Computed values

* V6Zn7 (space group R-3m): DFT (r2SCAN) magnetic moment 0.00 Bohr magnetons per atom